{"compound": "ZrTiS4", "space_group": "P-1", "method": "GFN1-xTB (tight binding)", "highest phonon frequency at q = 0 for the cell used in the calculation [cm-1]": 376.3, "enthalpy of mixing ΔH_mix from the P21/c end members TiS2 and ZrS2 [meV atom⁻¹]": -65.01}
{"compound": "Li2MgGeSeS3", "space_group": "P1", "method": "r2SCAN meta-GGA", "highest phonon frequency at q = 0 for the cell used in the calculation [cm-1]": 383.9, "enthalpy of mixing ΔH_mix from the I-4 end members Li2MgGeS4 and Li2MgGeSe4 [meV atom⁻¹]": 3.111}
{"compound": "Sn8PbGe", "space_group": "P4/m", "method": "HSEsol", "highest phonon frequency at q = 0 for the cell used in the calculation [cm-1]": 111.4}
{"compound": "RbK4AgO2Te", "space_group": "P4/mmm", "method": "r2SCAN meta-GGA", "highest phonon frequency at q = 0 for the cell used in the calculation [cm-1]": 534.5, "enthalpy of mixing ΔH_mix from the P4/mmm end members Rb5AgO2Te and K5AgO2Te [meV atom⁻¹]": 0.889}
{"compound": "Se", "space_group": "Cmcm", "method": "rev-vdW-DF2", "highest phonon frequency at q = 0 for the cell used in the calculation [cm-1]": 365.7}
{"compound": "ZnHgO2", "space_group": "C2/c", "method": "SevenNet-0 (machine-learned potential)", "highest phonon frequency at q = 0 for the cell used in the calculation [cm-1]": 587.0}
{"compound": "GeSn2Si", "space_group": "Cm", "method": "GFN1-xTB (tight binding)", "highest phonon frequency at q = 0 for the cell used in the calculation [cm-1]": 389.7, "enthalpy of mixing ΔH_mix from the Cmme end members GeSi3 and GeSn3 [meV atom⁻¹]": 35.35}
{"compound": "Pb4O2F2IBr", "space_group": "Cmm2", "method": "HSE06 hybrid DFT", "highest phonon frequency at q = 0 for the cell used in the calculation [cm-1]": 432.5, "enthalpy of mixing ΔH_mix from the Cmme end members Pb2OFI and Pb2OFBr [meV atom⁻¹]": 3.423}
{"compound": "Cu2FeBr4", "space_group": "I-42m", "method": "r2SCAN meta-GGA", "highest phonon frequency at q = 0 for the cell used in the calculation [cm-1]": 240.8, "maximum site-projected spin moment [μ_B]": 3.466}
{"compound": "FeBe3", "space_group": "P4/mmm", "system": "+1.6% uniaxial strain along [110], other dimensions held", "method": "MACE-MPA-0 (machine-learned potential)", "remark": "not the ground state", "highest phonon frequency at q = 0 for the cell used in the calculation [cm-1]": 572.2, "ΔE vs. the undeformed cell [meV atom⁻¹]": 1.905, "σ_uniaxial (tensile > 0) [GPa]": 4.565}
{"compound": "AuCoS2", "space_group": "R-3m", "method": "HSE06 hybrid DFT", "highest phonon frequency at q = 0 for the cell used in the calculation [cm-1]": 459.3}
{"compound": "Ca3Mg3La4", "space_group": "P2/m", "method": "PET-MAD-S 1.6 (machine-learned potential)", "remark": "doubtful: the cells may differ in a second way, such as a distortion that only some of them made, so their differences needn't come from the stated change", "highest phonon frequency at q = 0 for the cell used in the calculation [cm-1]": 199.1}
{"compound": "La5YMo2O12", "space_group": "P1", "method": "r2SCAN meta-GGA", "remark": "not the ground state", "highest phonon frequency at q = 0 for the cell used in the calculation [cm-1]": 568.1, "enthalpy of mixing ΔH_mix from the R-3 end members Y3MoO6 and La3MoO6 [meV atom⁻¹]": 6.325}
{"compound": "Y2GeS", "space_group": "R-3m", "method": "PET-OMAD-S (machine-learned potential)", "highest phonon frequency at q = 0 for the cell used in the calculation [cm-1]": 253.4}
{"compound": "TiFeIrIn", "space_group": "F-43m", "method": "r2SCAN meta-GGA", "highest phonon frequency at q = 0 for the cell used in the calculation [cm-1]": 278.1}
{"compound": "NbVF6", "space_group": "I4/mmm", "system": "-0.5% strain applied along the [110] axis", "method": "CHGNet 0.3.0 (machine-learned potential)", "highest phonon frequency at q = 0 for the cell used in the calculation [cm-1]": 510.9, "ΔE vs. the undeformed cell [meV atom⁻¹]": 0.303, "σ_uniaxial (tensile > 0) [GPa]": -1.163}